Calculated properties

r2SCAN predicts that Pt9In2Ga (space group P4/mmm) has an imaginary part of the dielectric constant due to interband transitions at 3 eV of 14 and an imaginary part of the dielectric constant due to interband transitions at 5 eV of 7.6.

r2SCAN predicts that Pd4Ag3Te (space group I4/mmm) has a mean atoms-in-molecules (AIM) charge on Pd of -0.15 e, a mean atoms-in-molecules (AIM) charge on Ag of 0.11 e and a mean atoms-in-molecules (AIM) charge on Te of 0.26 e.